## scheelite-type NaReO<sub>4</sub>, (001) surface, film 11.5 angstroms in thickness
r2SCAN results
surface energy: 0.24 J/m2